DFT results

Compound; Symmetry; Case; Theory; Result
Ru2Si; C2/m; (001) surface, 16.2 Å film; r2SCAN; D(E) averaged from about 0.2 eV below to about 0.2 eV above EF 0.651 states/eV per atom
B4P2AsSb; Cm; -; PET-MAD-S 1.6 (machine-learned potential); bulk modulus B 143 GPa